Compound & Case & Functional & Shortest H-Ru distance from the solute [angstrom] & Bader charge of the hydrogen solute [e] & Voronoi volume of the H solute [Å³] \\
\hline
RuAl (CsCl prototype), Σ5 (310)[001] symmetric tilt grain boundary, interstitial H & optimal segregation site, A = 0.84 nm² per solute atom & r²SCAN & 1.85 & -0.26 & 9.6 \\